[N12-SX] InAl3P2As2 (space group Cm), (010) surface, 10.0 Å film: theoretical energy band gap = 1.59 eV
[r2SCAN+SOC] Ag4Al5(100) surface (space group #2), 16.1 Å thick film: theoretical energy band gap = 0.00 eV